| compound | space group | system | theory | remark | result |
|---|---|---|---|---|---|
| FeCoNi10 | C2/m | - | SOGGA | - | net moment 0.90 μB/atom |
| PuPd2Si2 | I4/mmm | - | GGA-PBEsol | not the ground state | net moment 1.02 μB/atom |
| Sr2Rh5Sb4 | Fmmm | Sn_Sb center, site fraction 1/12 | HSE | doubtful: it includes the strain energy of another functional's geometry | substitution energy 0.05 eV |
| MgCd2HgTe4 | R3m | (11-20) surface plane, film 4.6 angstroms in thickness | WC | - | ionization energy 5.48 eV |
| Sc3MnAl3Si2 | P31m | - | PBEsol+DMFT | not the ground state | largest lasting moment of a d shell in the paramagnet 1.976 μB; largest instantaneous moment of a d shell 2.598 μB |
| ZrSn3S7Se | P1 | As substituting for S (site 3 of 7), 1 in 14 | HSE06+D3(BJ) | - | computed widest gap near the Fermi level 0.364 eV; computed gap between filled and empty levels 0.364 eV; net spin moment of the cell 1 μB; largest spin moment on one atom 0.457 μB |
| Pt3Ag2 | I4/mmm | (001) surface, 10.1 Å film | optB88-vdW | - | density of states within about 0.2 eV of the Fermi level 1.207 states/eV per atom |
| KCd2F5 | Immm | (100) surface, 3.5 Å film | SevenNet-0 (machine-learned potential) | - | surface energy 0.25 J/m2 |